Simulation summary

At the r2SCAN+rVV10 level, F-43m BP(111)B on R-3m NiBr2(0001) shows a work of separation of 0.27 J/m², a shortest distance across of 3.54 Å and an interface dipole of -0.26 eV.